Computed values

[LDA] TiNbC [P3m1]: D(E) averaged from about 0.2 eV below to about 0.2 eV above E_F = 1.000 states/eV per atom, avg. Fermi velocity v_F = 2.550 10⁵ m/s